β-Si3N4(0001) surface with 6.0 NH2 and 6.0 NH groups per nm², N atom (in a molecule with no bond to the surface; bonded to H, N and C; donating an H bond to N) of intact adsorbed benzotriazole, coverage 0.67 per nm² / r2SCAN+rVV10 / bond length N-H 1.04 Å / bond length N-N 1.35 Å / bond length N-C 1.35 Å / hydrogen-bond length from H to its acceptor (donated to N) 1.83 Å / height above the adsorbate-free surface's top heavy atom 2.0 Å
amorphous Al2O3 with 7.2 OH groups/nm², N atom (in C16H41HfN4; bonded to H, 2 C and Hf) of reacted Hf(NEt2)4 (turned into C16H41HfN4 (with H from the slab, on O)), coverage 0.45 per nm² / r2SCAN+rVV10 (remark: one small patch, and a learned potential made the glass; the surface is metastable, as it has a lower form; other products may be lower) / bond length N-H 1.02 Å / shortest bond length N-C 1.47 Å / longest bond length N-C 1.48 Å / bond length N-Hf 2.52 Å / height above the adsorbate-free surface's top heavy atom 1.2 Å
Ru(0001), with a full layer of H in fcc hollows, N atom (bonded to 2 H and C, and to Ru of the surface; donating an H bond to O) of intact adsorbed (3-aminopropyl)triethoxysilane, coverage 0.63 per nm² / r2SCAN+rVV10 (remark: at best metastable, as a reacted form is lower) / bond length N-H 1.02 Å / bond length N-C 1.48 Å / bond length N-Ru (to the surface) 2.33 Å / hydrogen-bond length from H to its acceptor (donated to O) 2.03 Å / height above the adsorbate-free surface's top heavy atom 2.5 Å
TiO2(001) (anatase, hydroxylated, terminal OH at 4.7 nm⁻²), N atom (bonded to H and 2 C, and to Ti of the surface) of intact adsorbed HNMe2, coverage 0.78 per nm² / r2SCAN+rVV10 (remark: the real surface's full reconstruction is left out; at best metastable, as a reacted form is lower) / bond length N-H 1.02 Å / bond length N-C 1.47 Å / bond length N-Ti (to the surface) 2.26 Å / height above the adsorbate-free surface's top heavy atom 0.6 Å
hydroxylated monoclinic HfO2(001) surface (7.6 bridging OH/nm²), N atom (bonded to 2 H and N, and to Hf of the surface) of intact adsorbed N2H4, coverage 0.95 per nm² / r2SCAN+rVV10 / bond length N-H 1.02 Å / bond length N-N 1.44 Å / bond length N-Hf (to the surface) 2.47 Å / height above the adsorbate-free surface's top heavy atom 0.9 Å
Si(100)-(2×1), with one NH2 and one H on each dimer, and every NH2 on the same side of the row, surface N atom (bonded to 2 H, and to C of the adsorbate; 0.8 Å above the adsorbate-free surface's top heavy atom; one of 2 alike) beside reacted hexafluorobutadiene (turned into C4H4F6N2 (with H4N2 from the slab, on Si)), coverage 0.85 per nm² / r2SCAN+rVV10 (remark: other products may be lower) / bond length N-H 1.01 Å / bond length N-C (to the adsorbate) 1.40 Å